DFT results

rev-vdW-DF2 run on cyclo[C(CHCH3)CHCHCHCH] adsorbed on Ni-terminated δ-Ni2Si(100) (axes b < a < c) precovered with 15.3 Si per nm², 1.05 nm² cell finished: closest C(ads)–Si(surf) contact = 1.98 Å, r_max(C–C), adsorbate-internal bonds = 1.53 Å
rev-vdW-DF2 run on CH3 on silicon-terminated tetragonal MoSi2(112) with a pre-existing (CH3)3CN coverage of 2.4 per nm², 1.65 nm² cell finished: closest C(ads)–Si(surf) contact = 1.94 Å, r(C–H) within the adsorbate = 1.10 Å
rev-vdW-DF2 run on CH3 adsorbed on Si-terminated NbSi2(10-12) with 11.7 × 10¹⁴ atoms/cm² of predeposited Si, 1.53 nm² cell (remark: the layer has a lower arrangement that the search missed) finished: closest C(ads)–Si(surf) contact = 1.90 Å, r(C–H) within the adsorbate = 1.10 Å
rev-vdW-DF2 run on CH2CHC adsorbed on Si-terminated Mo5Si3(110) finished: closest C(ads)–Si(surf) contact = 1.92 Å, closest C(ads)–Mo(surf) contact = 2.10 Å, r_max(C–C), adsorbate-internal bonds = 1.52 Å, r(C–H) within the adsorbate = 1.10 Å
rev-vdW-DF2 run on CH3C(CH2)NH2 on (010)-oriented NiSi with a mixed Ni/Si terminating layer (crystal axes chosen so that b < a < c) finished: closest C(ads)–Si(surf) contact = 1.93 Å, closest N(ads)–Ni(surf) contact = 2.05 Å, C-C bond length of the adsorbed species = 1.53 Å, r(C–N) within the adsorbate = 1.50 Å
rev-vdW-DF2 run on C2H5 adsorbed on Si-terminated NiSi2(111) with 15.6 × 10¹⁴ atoms/cm² of predeposited Si, 1.15 nm² cell (remark: the surface itself rearranges; the layer rearranges into a lower form than its reference) finished: closest C(ads)–Si(surf) contact = 1.90 Å, r(C–H) within the adsorbate = 1.10 Å, C-C bond length of the adsorbed species = 1.53 Å